Q: What does DFT-PBEsol give for NiTiSi₄ in R3̄m (-1.5% uniaxial strain along [11-20])?
A: The average volume per atom is 14.4 Å^3/atom.

Q: What does MS-B86bl give for Sn₅Si₂C in Cmm2?
A: The average volume per atom is 25.6 Å^3/atom.